Calculated properties

Formula; Space group; System; Theory; Remark; Result
low-cristobalite SiO₂(101) carrying 4.9 non-geminal silanols per nm²; -; one impact of a neutral 50 eV Ar atom, normal incidence, impact parameter 0.60 Å to H (0.1 Å above the top) and 1.31 Å to O (0.3 Å below the top), slab at 0 K; r2SCAN meta-GGA; "not checked against measurements; a longer run might end differently; the slab is thin for this impact; one trajectory, not a mean"; lasting energy change (of the relaxed slab holding the Ar and whatever left it, at rest, over the untouched slab and the free projectile) 6.67 eV
monoclinic HfO2; P21/c; In on Hf's site next to La on Hf's site, charge -1, spin 1/2, about C1 symmetry, nucleus: Hf with 7 O at 2.01 to 2.34 Å, 2.17 Å from the atom with the most spin; DD-PBE0 on HSE06 geometries; this charge is never the stable one; net spin on the atom (in its Voronoi cell) -0.016 electrons
(2×1)-reconstructed Si(100) carrying one Cl on every dimer atom; -; "etch step (*Si)SiCl3 + *Si-Cl → *Si-*Si + SiCl4(g), where the two that stay were already bonded before the step (SiCl4 leaving, with a neighbour's Cl; once the site has reacted with 2 Cl2; Ge in place of one of the site's Si neighbours), A = 1.18 nm² per surface cell"; r2SCAN+rVV10; "this method missed its lab check on barriers; includes the strain of a crowded layer; other bonds change too"; "activation barrier (from an intermediate) 0.63 eV; reverse barrier (from the adsorbed products) 1.56 eV"
cubic tantalum carbide TaC; Fm3̄m, no. 225; freestanding 0.76-nm-diameter nanowire oriented along the [100] direction, modeled as a periodic Ta₉C₉ cell of 18 atoms; PBEsol on rescaled r2SCAN geometries; -; density of states at the Fermi level 0.254 states/(eV atom)
single Sb adatom at a type-A step edge (square microfacet) of Ru(0001); -; -; r2SCAN+rVV10; "this method missed its lab check on barriers; the slab's magnetism may be an artefact"; "hopping barrier on the upper terrace 0.207 eV; hopping barrier along the step's foot 0.615 eV; barrier for descending the step by a hop, from its upper edge 0.456 eV; Ehrlich-Schwoebel barrier by a hop (descent saddle less terrace saddle) 0.378 eV"
amorphous mixed oxide of indium, gallium and zinc in the atomic proportions 4:1:1; -; "In atom (with a share of the trapped electrons; neighbours O at 2.13, 2.17, 2.22, 2.32 and 2.41 Å; nearest metal In at 2.89 Å; 2.69 Å from the defect) at interstitial H (charge -1; as a hydroxyl; nearest metals In at 2.6 Å, In at 2.7 Å, In at 2.7 Å, In at 2.7 Å and In at 2.7 Å)"; r2SCAN meta-GGA; "such values missed their lab check, which had only other elements; a learned potential made the glass; the structure isn't a minimum in HSE06; it may ionize in a larger cell; metals trap two of the electrons, and in HSE06 such forms are almost never as stable as charge +1"; "quadrupole coupling C_Q of ¹¹⁵In -145 MHz; field-gradient asymmetry η 0.70"
Zr₂Al₂O₇ (amorphous); -; one H2 molecule, min.-energy site, 1 cell, d(center–nearest atom) = 2.08 Å in pristine glass, min. contact d(H···O) = 1.94 Å; r2SCAN+rVV10; "not checked against measurements; a learned potential made the glass; for the intact gas, which may also react with the glass"; "solution energy (from the free gas, negative if bound) 0.36 eV; zero-point correction to the solution energy 0.20 eV"
amorphous In-Zn oxide (In:Zn = 1:5); -; "O atom (of a hydroxyl; neighbours Zn at 1.95 Å (which has 4 O), Zn at 2.07 Å (4 O), Zn at 2.17 Å (4 O); H at 1.011 Å; 1.01 Å from the defect) at interstitial H (charge +1; as a hydroxyl; nearest metals Zn at 2.3 Å, Zn at 2.4 Å, Zn at 2.8 Å, Zn at 2.8 Å and Zn at 2.8 Å)"; r2SCAN with half a core hole; "such values missed their lab check; a learned potential made the glass"; "shift of the onset of the O K-edge absorption (relative to the same atom without the defect) 1.73 eV; shift of the centroid of the O K-edge absorption (relative to the same atom without the defect) 1.62 eV"
CH₃OH* → CH₂OH* + H* step on the (111) facet of Rh precovered with 1.3 hfac per nm²; -; 1.57 nm² cell, hfac: hexafluoroacetylacetonate; rev-vdW-DF2; "this method missed its lab check on clean surfaces' barriers; any barrier to entering the layer is left out"; energy of the transition state relative to the gas-phase reactant -0.38 eV
polar orthorhombic (Pca21) HfO2 with In on 6.25% of the cation sites and compensating vacancies on 1.56% of the O sites; -; (111) film at -2% biaxial strain, one quasi-random Hf30In2O63 cell, uniform polarization reversal through the tetragonal structure; r2SCAN meta-GGA; "not checked against measurements; the tetragonal structure is distorted"; "switching barrier 43.1 meV per formula unit; energy of the reversed state relative to the start, with the dopants left in place 5.1 meV per formula unit; spontaneous polarization (half the charge switched along c) 51.4 μC/cm²"
cubic aluminum nitride AlN; F4̄3m, no. 216; under uniaxial tension along [110], all other stress components relaxed; RPBE; not checked against measurements; engineering tensile strain at the peak stress 19.3 %
Si₅₂N₅₆H₁₆ supercell representing Si-rich amorphous SiN:H with 13 at% H; -; reaction Si-H + HCl → Si-Cl + H2 of one molecule with one Si-H bond, for a single site chosen for its low-energy transition state, bond length 1.48 Å, the Si under attack bound to 1 H and 3 N and the departing H to 1 Si; PBE0-D3(BJ) on r2SCAN+rVV10 geometries; "the same calculation in r2SCAN+rVV10 missed its lab check on reaction energies; the glass is a bond-switching model"; reaction energy (from the free gas and the empty glass, with the by-product removed to the gas, negative if favourable) -0.81 eV